Compound, Space group, Case, Functional, Result
ordered CaTe0.2Se0.8, Immm, P = 1.5 GPa, GGA-PBEsol, volume 25.7 Å³/atom
VP, I41md, -, DFT-LDA, lowest optical phonon at the zone centre (negative if imaginary) 236.4 cm⁻¹
AgInSn, Ima2, -, r2SCAN-L, volume 23.6 Å³/atom
La2YAlN, P4/mmm, -, vdW-DF-cx, density of states within about 0.4 eV of the Fermi level 0.558 states/eV per atom; highest zone-centre vibration of the computed cell 379.3 cm⁻¹